a free-standing (-101) film of 8 cation layers cut from monoclinic (P21/c) ZrO2, with 3 NH3 taken up on each face per 35 Å² cell by LDA on r²SCAN+rVV10 geometries (remark: not checked against measurements) => specific surface energy (mean of both faces, relative to the crystal and free NH3 at 0 K) -0.03 J/m^2, energy with respect to the bulk monoclinic (P21/c) phase and isolated NH3 at 0 K -8.2 meV per cation
OH-terminated α-cristobalite SiO2(101) with 4.9 single Si-OH groups per nm², band of the antisymmetric C-H stretch of CH3 bonded to In (4 modes per cell) at the reacting site after the step Hf-O-H* + InMe3 → Hf-O-InMe2* + CH4 (earlier: HfCl4 binds at O-H and loses Cl as HCl, then H2O replaces the grafted group's Cl with OH, releasing HCl (three times)), 1.6 nm² cell by rev-vdW-DF2 (remark: the product may have lower forms) => avg. bond length (stretching bonds) 1.099 angstrom
aqueous cleavage of the Ga-O bond of [Ga(OH)3-OSi(OH)3]⁻ (a cluster model of a silicate of Ga) by H2O2 (keeping its O-O bond), 3 further explicit waters, etchant at 1 mol/L, an alternative to the lowest path found, a path on which the metal first binds the new group by ωB97M-V/SMD//B3LYP-D4 (remark: this method missed its lab check; the metal has fewer neighbors than in many solids, so may react far more easily than its film; the metal may hold too few waters; ωB97M-V's barriers on metals are below measured ones; forms with a further bridge, which can be much lower, were left out) => overall free-energy barrier ΔG‡ (25 °C, largest climb from the reactants or any earlier minimum) 74.6 kJ/mol
F-decorated regular Ge-Ge bond near the GeO2/Ge(001) interface, 1.1 Å into the Ge from interface 1 by HISS (remark: one site in one model; the same calculation in HSE06 missed its lab check) => Fermi energy relative to the Ge VBM at which charge states +1 and -1 are equally stable 0.53 eV
Sb segregant at the Σ3 (112)[1-10] STGB in bcc Mo, substituting on the most open Mo site, one solute atom per 0.73 nm² by r2SCAN (remark: this method missed its lab check) => segregation energy relative to a substitutional site in bulk Mo (negative = favorable segregation) -0.32 eV
near-surface diffusion of P away from the bulk in Si/Ti-terminated Ti5Si3(0001), 2.1 P atoms/nm², from its most stable site up to 2.15 Å deep to that on the surface by RPBE + harmonic transition-state theory on rescaled rev-vdW-DF2 geometries and vibrations (remark: not checked against measurements) => lg(k/s⁻¹) at 200 °C -14.8, lg(k/s⁻¹) at 300 °C -9.9, lg(k/s⁻¹) at 400 °C -6.5
monoclinic HfO2 (P21/c), Zr–Cu complex (Zr_Hf–Cu_i), charge +2, spin 1/2, about C1 symmetry, nucleus: Cu with 4 O at 1.90 to 1.91 Å and 2 Hf at 2.55 Å, part of the defect and with the most spin by DD-PBE0 on HSE06 geometries (remark: not checked against measurements) => nuclear quadrupole coupling constant e²qQ/h of ⁶³Cu 15.2 MHz
amorphous Ga-Zn oxide (Ga:Zn = 2:1), O atom (neighbours Ga at 1.82 Å (which has 4 O), Ga at 1.92 Å (5 O), Ga at 1.94 Å (4 O); 2.7 Å from the defect) at an O vacancy (charge 0; the missing O was bonded to 2 Ga and 1 Zn; nearest metals Zn at 1.5 Å, Ga at 1.6 Å, Ga at 1.8 Å, Ga at 3.1 Å and Ga at 3.3 Å) by r²SCAN with half a core hole (remark: such values missed their lab check; a learned potential made the glass) => O K-edge XANES onset shift (same atom, with defect minus without) -0.62 eV, O K-edge XANES centroid shift (same atom, with defect minus without) -0.06 eV
amorphous mixed oxide of indium, gallium and zinc in the atomic proportions 2:1:1, H atom (neighbours Zn at 1.85 Å (which has 4 O), In at 2.02 Å (5 O), Zn at 2.10 Å (4 O); nearest O at 2.47 and 2.49 Å) at an O vacancy with one H 2.6 Å away (charge -1; as H on metal; the missing O was bonded to 1 In, 1 Ga and 2 Zn; the metals nearest to the vacant site are Ga at 1.6 Å, In at 1.7 Å, Zn at 2.2 Å, Zn at 2.3 Å and Zn at 3.6 Å) by HSE06 on r²SCAN geometries (remark: such values missed their lab check, which had only other elements; a learned potential made the glass; metals trap two of the electrons, and in HSE06 such forms are almost never as stable as charge +1) => NQCC C_Q for ²H 0.031 MHz, asymmetry η_Q of the quadrupole coupling tensor 0.33
ordered Hf0.5Zr0.5O2 (Pc), F–La complex (F_O–La_Hf), polar orthorhombic phase, Hf and Zr in alternate (001) planes, charge +1, spin 1/2, on the O site with 1 Hf and 2 Zr at a mean 2.11 Å, about C1 symmetry, nucleus: Hf with 7 O at 2.02 to 2.27 Å, 2.1 Å from the atom with the most spin by r²SCAN on HSE06 geometries (remark: a lower, rearranged state exists) => local spin population from Voronoi analysis -0.011 electrons
precursor complex in the gas-phase ligand metathesis of InH2(CH3) with BH3 giving InH3 and BH2CH3, singlet by PBE0-D3(BJ)//ωB97X-D3(BJ) (remark: not checked against measurements) => H − H(separated reactants) at 298 K -152.6 kJ/mol
isolated V atom on free-standing monolayer 1H-MoS2 with one ring bounded by three vacant S columns by RPBE on r²SCAN+rVV10 geometries (remark: the same calculation in r2SCAN+rVV10 missed its lab check) => E_ads at the most favorable site, referenced to the isolated atom, positive for binding 4.89 eV, E_TS − E_free atom for penetration through the sheet -3.12 eV, energy at the most stable site relative to an adatom on the pristine sheet -2.88 eV, ΔE_TS for passing through the sheet (ref. adatom on pristine sheet) -1.11 eV
bare tetragonal SrTiO3(001), TiO2-ended, ordered monolayer of the thiol C6H6S (R-SH → RS* + H*, R = phenyl, H* on a surface anion) by optB88-vdW on rev-vdW-DF2 geometries (remark: this kind of calculation missed its lab check; at one density or more, not every molecule is bonded to the surface; at one density or more, protons moved, so the layer isn't quite the equation's product) => energetically most favorable coverage on a per-molecule basis (out of 2.2, 3.3 and 4.95) 2.20 molecules/nm²
AlHf (Cmcm), N–vacancy complex (N_i–V_Hf) by LAK + defect scattering theory (remark: not checked against measurements; only metastable, as the same atoms are lower as a pair) => Tr(Δρ_0)/(3c) (c → 0) 47.9 μΩ cm per at.%
Hf(CpH)(NH2) adsorbed on Hf/N-terminated HfN(100) by rev-vdW-DF2 => length of the Hf–N bond in the adsorbed state 2.18 angstrom
the reaction CH3C(O)CHC(CH2)O* → CH3C(O)CHCCH2* + O* on Si-terminated PtSi(011) (axes b < a < c) precovered with 15.8 Si per nm², 1.58 nm² cell by RPBE//rev-vdW-DF2 (remark: the surface itself rearranges; the layer rearranges into a higher form than its reference, and a lower one may exist; the search may have missed a lower arrangement of the layer; the barrier may be too low, as DFT didn't follow the whole path; the clean surface was searched harder than the layer) => ΔE_TS relative to the clean surface (gas-phase reference for both) -0.28 eV
non-crystalline In-Ga oxide of metal composition In:Ga = 1:5, Ga atom (bonded to 4 O; 3.65 Å from the defect) at interstitial H (charge -1; as H on metal; nearest metals Ga at 1.6 Å, In at 2.3 Å, Ga at 3.0 Å, In at 3.1 Å and Ga at 3.2 Å) by HSE06 on r²SCAN geometries (remark: such values missed their lab check; a learned potential made the glass; usually not the lowest form at this charge) => ⁷¹Ga C_Q -19.0 MHz
diamond cubic Si, S–Ni complex (S_Si–Ni_i), charge +1, spin 1/2, about C1 symmetry, nucleus: Si with 1 Ni at 2.28 Å and 3 Si at 2.31 to 2.34 Å, 2.28 Å from the atom with the most spin by PBEsol on HSE06 geometries => local spin population from Voronoi analysis 0.099 electrons
Si3Ge (P-4m2) with a substitutional Ga concentration of 2.5×10²⁰/cm³ (0.694% of Si lattice sites), ordered alloy, periodic array of neutral dopants, site beside 2 Si and 2 Ge, at the undoped r2SCAN lattice, site symmetry mm2, no spin-orbit coupling by LAK on r²SCAN geometries (remark: not checked against measurements; another form is close in energy, and other methods may prefer it) => v_doped/v_undoped (band velocity at the Fermi surface, supercell folding corrected) 0.97, band-unfolding weight on the Fermi surface 92 %, relative Ga weight in the band's Fermi-surface states 2.7 %, replaced-atom character of the undoped band at the Fermi surface 0.5 %
gas-phase ion-pair formation e⁻ + Zn(NMe2)2 → Zn(NMe2)⁻ + NMe2⁺ (rearranged) + e⁻ by r²SCAN-D4//ωB97X-D3(BJ) (remark: not checked against measurements) => thermodynamic threshold (T = 0 K) 7.37 eV
zincblende AlAs, C–vacancy complex (C_As–V_As), charge 0, Cs symmetry, local vibrational mode: the 2nd highest of 11 found about its light atoms by PBEsol at r²SCAN's lattice (remark: the defect has a further local mode, which wasn't calculated) => harmonic frequency calculated in the 64-atom host supercell with one k-point 605 cm⁻¹
Ru(0001), with a full layer of H in fcc hollows, surface Ru atom (bonded to 3 H and 9 Ru, and to C of the adsorbate; 0.2 Å above the adsorbate-free surface's top heavy atom) beside intact adsorbed CH3, coverage 0.99 per nm² by RPBE ΔSCF on r²SCAN+rVV10 geometries (remark: at best metastable, as a reacted form is lower) => Ru 3d5/2 binding energy (referenced to the Fermi level, calibrated to one measured line) 279.91 eV, Ru 3d5/2 relative binding energy (substrate line set to zero) -0.09 eV
interstitial H near the interface of HfO2 on Si(001), 0.5 Å into the Si from interface 2, the lower (001) face of Si against HfO2, bonded to 1 O at charge +1, bonded to 2 Hf at charge -1 by r2SCAN (remark: one site in one model; shallow levels aren't counted; its depth differs with its charge) => equilibrium trap charge state with E_F at E_v of Si 1 e, stable charge state at the Si CBM -1 e
a regular Zr-O bond near the interface of monoclinic ZrO2(001) on amorphous SiO2, 0.3 Å into the monoclinic ZrO2 from interface 1, total charge 0, reaction: Zr-O + H2 → Zr-H + H-O by RPBE + transition-state theory with a kT/h prefactor (remark: one path at one site in one model; not checked against measurements) => common logarithm of the forward rate coefficient in s⁻¹, with zero-point correction, at 125 °C -8.8, common logarithm of the forward rate coefficient in s⁻¹, with zero-point correction, at 400 °C 0.3, decadic logarithm of the ZPVE-corrected rate constant of the reverse reaction in s⁻¹ at 125 °C 7.4, decadic logarithm of the ZPVE-corrected rate constant of the reverse reaction in s⁻¹ at 400 °C 9.9
the aqueous equilibrium [Zr(OH)4(H2O)2] + C3H7NO2 ⇌ [Zr(C3H7NO2)(OH)4(H2O)] + H2O, ligand, in any protonation state: β-alaninate by PBE0-D3(BJ)/SMD//B3LYP-D4 with 12 explicit outer waters (remark: not checked against measurements, and ωB97M-V/SMD's mean absolute error on binding constants is 2.5 log units) => log K_eq at 25 °C 4.6
non-crystalline Ga-Zn oxide of metal composition Ga:Zn = 1:5, O atom (bonded to 1 Ga and 2 Zn; 2.68 Å from the defect) at interstitial H (charge -1; as H on metal; nearest metals Zn at 1.6 Å, Ga at 2.6 Å, Zn at 2.7 Å, Zn at 3.0 Å and Ga at 3.0 Å) by LAK on r²SCAN geometries (remark: such values missed their lab check; a learned potential made the glass; usually not the lowest form at this charge; includes a lasting rearrangement of the glass) => oxygen-17 quadrupolar coupling C_Q 4.87 MHz
bare Ir(111), ordered monolayer of the phosphonic acid C6H7O3P (R-PO(OH)2 → RPO3H* + ½ H2, R = phenyl) by BEEF-vdW on rev-vdW-DF2 geometries (remark: this kind of calculation missed its lab check) => energetically most favorable coverage on a per-molecule basis (out of 3.93, 4.49 and 5.24) 3.93 molecules/nm²
added gallium atom in amorphous SiO2 of low density, Fermi level at mid-gap by DD-PBE0 on r²SCAN geometries (remark: not checked against measurements; the glass is a bond-switching model) => lowest-energy charge state 1 e
aqueous oxidation of the Si-Sb bond of Si(OH)3-SbH2 (a cluster model of antimony-doped silicon) by peracetic acid, 3 further explicit waters, etchant at 1 mol/L, a second alternative to the lowest path found, multistep oxidation by ωB97M-V/SMD//B3LYP-D4 (remark: this method missed its lab check; rough, as a constrained structure stands in for a saddle) => overall free-energy barrier ΔG‡ (25 °C, largest climb from the reactants or any earlier minimum) 84.6 kJ/mol
decomposition of adsorbed Ta(CH3O)2(NH3) to adsorbed Ta(CH3O)2(NH2) and adsorbed H on the nitrogen-terminated (10-11) face of ε-TaN by RPBE//rev-vdW-DF2 (remark: this method puts whole depositions too far uphill) => ΔE_rxn (species adsorbed separately) -1.20 eV
polar orthorhombic (Pca21) Hf0.5Zr0.5O2 with Ba on 3.12% of the cation sites and compensating vacancies on 1.56% of the O sites, (111) film at +2% biaxial strain, one quasi-random Zr16Hf15BaO63 cell, lowest unconstrained path found for polarization reversal in 32 formula units by HSE06 on r²SCAN+rVV10 geometries (remark: the saddle is unconfirmed) => computed VBM–CBM gap (at the transition state) 5.62 eV
wurtzite AlN, Y–N complex (Y_Al–N_i), charge -1, Cs symmetry, local vibrational mode: the 2nd highest of 2, mainly a stretch of Al-N by HSE06 at r²SCAN's lattice (remark: may lie within the host's longitudinal optical band) => harmonic wavenumber ν̃ 918 cm⁻¹